Computed values

We ran r2SCAN+D3(BJ) on the (11-20) surface of InAl2N2As [P3m1] (7.0 Å thick film) and found that its theoretical band gap is 0.37 eV.
When a neutral In-on-Sb antisite in InAlNSb [P3m1] (36-atom cell, from the pure elements) is calculated with vdW-DF-C09 (remark: doubtful: it includes the strain energy of another functional's geometry), the formation energy is 0.63 eV.
When Mo4S5Te2Se [Pm] is calculated with GW (G₀W₀@PBEsol), the theoretical band gap is 0.68 eV.
When the (11-20) surface of rhombohedral LiNbO3 [R3c] (10.3 Å thick film) is calculated with PET-MAD-S 1.6 (machine-learned potential), the surface energy is 1.17 J/m2.
When an atomically thin sheet of Nb2STeSe2 is calculated with HSE03, the theoretical band gap is 0.00 eV.
When N substituting for O (2-fold site) in LaCu2InO4 [C2/m] (under +2% of biaxial strain in the (001) plane (on the ordered crystal's own axes), 25% N) is calculated with SCAN, the net spin moment of the cell is 1 μB and the largest spin moment on one atom is 0.411 μB.
When MnVO4 [Cmmm] is calculated with RPBE, the density of states within about 0.2 eV of the Fermi level is 0.331 states/eV per atom, the spin polarisation near the Fermi level is 85.91 % and the largest spin moment on one atom is 3.042 μB.
When the (110) surface of FeCu3 [P4/mmm] (7.2 Å film) is calculated with DFT-PBE, the theoretical band gap is 0.00 eV.